At the LDA level, trigonal Mg₃S₄Se₂Zn₃ (#156) shows a directional harmonic mean hole mass ⟨1/mh*⟩⁻¹ of 0.445 m_e.
According to GGA-PBEsol, tetragonal Al₂Be₈CoIr (#115) (under 1.5 GPa pressure) has a directional harmonic mean hole mass ⟨1/mh*⟩⁻¹ of 0.320 m_e and a median optical excitation energy of 2.845 eV.
At the rev-vdW-DF2 level, tetragonal plumbous oxide (PbO) (#129) (remark: doubtful) shows a directional harmonic mean hole mass ⟨1/mh*⟩⁻¹ of 2.735 m_e.
At the r²SCAN level, Ir2Sn2SeS (Pc) (-1.2% biaxial strain in the (010) plane) (remark: doubtful) shows a directional harmonic mean hole mass ⟨1/mh*⟩⁻¹ of 0.367 m_e.
According to HSE06, RbCl2 (I4/mmm) (+3% biaxial strain in the (110) plane, other dimensions held) (remark: doubtful: two programs disagree under PBEsol) has a directional harmonic mean hole mass ⟨1/mh*⟩⁻¹ of 2.150 m_e.
At the GGA-PBEsol level, tetragonal Pb₄S₅Zn (#79) (lattice fixed to that of Pb₄CdS₅) shows a directional harmonic mean hole mass ⟨1/mh*⟩⁻¹ of 0.423 m_e.
According to LDA, Mg2TaN3 (C2/c) (+1.5% uniaxial strain along [010]) has a directional harmonic mean hole mass ⟨1/mh*⟩⁻¹ of 0.597 m_e.
According to SCAN, hexagonal MgSe₂Zr (#194) (remark: doubtful) has a directional harmonic mean hole mass ⟨1/mh*⟩⁻¹ of 0.373 m_e.